Crystal & Space group & System & Theory & Remark & Result & lab value \\
\hline
orthorhombic Ga1 P1 S1 Zn1 & Pmm2 & - & r²SCAN & - & net magnetic moment 0.0 μB per atom & - \\
tetragonal Ag2 C1 Ti1 & I4/mmm & (001) slab & r²SCAN & - & surface energy 0.8 J/m² & - \\
ZnNiMn2O6 & R3 & - & r²SCAN+U & - & shear modulus 88 GPa; Young's modulus 230 GPa & - \\
monoclinic C3 Ca2 Mo2 & C2/m & (10$\bar{1}$) slab & GGA-PBEsol & - & surface energy 1.5 J/m² & - \\
monoclinic Al2 Ga2 O8 Sn1 & C2/m & - & r²SCAN & without LO-TO splitting & highest zone-center phonon frequency 806 cm⁻¹ & - \\
monoclinic Te3 Zr1 & P2$_1$/m & - & r²SCAN+rVV10 & - & spin polarisation of the current, negative for the minority spin 0.00 %; root-mean-square Fermi velocity 6.33 10⁵ m/s; lowest plasma frequency of any direction 0.73 eV; resistivity times mean free path 32.8 10⁻¹⁶ Ω m²; resistivity times mean free path, along the best axis 15.2 10⁻¹⁶ Ω m²; resistivity times mean free path, along the worst axis 337.9 10⁻¹⁶ Ω m² & - \\
CdTiO3 & R3c & - & r²SCAN & - & shear modulus 67 GPa; Young's modulus 176 GPa & CdTiO3 (perovskite, Pnma): shear modulus = 98 GPa (isotropic aggregate value) \\
K5Co8S10 & P1 & - & r²SCAN & - & shear modulus 17 GPa; Young's modulus 45 GPa & - \\